a Ca5ZnIn4(110) slab (P4/mmm, tetragonal) (film 5.3 angstroms in thickness) was studied in DFT-r2SCAN (remark: doubtful: the cells may differ in a second way, such as a distortion that only some of them made, so their differences needn't come from the stated change), where its surface energy equals 0.7 J/m2. Within HISS+SOC, a MgGaAs(001) slab (C2, monoclinic) (film 22.5 angstroms in thickness) (remark: doubtful: it includes the strain energy of another functional's geometry) is found to have a surface energy of 0.3 J/m2. Within PET-OMat-S (machine-learned potential), an orthorhombic VIr(100) slab (film 11.5 angstroms in thickness) is found to have a surface energy of 2.9 J/m2. Within DFT-r2SCAN, a CaZnSn(001) slab (Pnma, orthorhombic) (film 15.9 angstroms in thickness) is found to have a surface energy of 0.9 J/m2. Within DFT-PBEsol, a ScRh2Si(100) slab (I4/mmm, tetragonal) (film 8.2 angstroms in thickness) is found to have a surface energy of 1.8 J/m2. a VO2(100) slab (I4/m, tetragonal) (film 15.0 angstroms in thickness) was studied in SevenNet-l3i5 (machine-learned potential), where its surface energy equals 0.5 J/m2. The (100) surface of LaAuO3 (P21/m) (7.6 Å film) was studied in DFT-HSE06, where its surface energy equals 0.6 J/m2. The (110) surface of CsClF (I4/mmm) (9.0 Å film) was studied in SOGGA (remark: doubtful: it includes the strain energy of another functional's geometry), where its surface energy equals 0.1 J/m2. Within DFT-PBEsol, a NpAsTe(100) slab (P4/nmm, tetragonal) (film 10.1 angstroms in thickness) is found to have a surface energy of 1.1 J/m2. a CaNb2O6(010) slab (C2/m, monoclinic) (film 7.6 angstroms in thickness) was studied in DFT-HSE06, where its surface energy equals 0.9 J/m2. a TiSi2C3(010) slab (Imm2, orthorhombic) (film 9.6 angstroms in thickness) was studied in DFT-r2SCAN, where its surface energy equals 2.4 J/m2. Within r2SCAN+D3(BJ)+SOC, a HgIn4As4Se(11-20) slab (R3m, rhombohedral) (film 8.6 angstroms in thickness) (remark: doubtful: it includes the strain energy of another functional's geometry) is found to have a surface energy of 0.6 J/m2.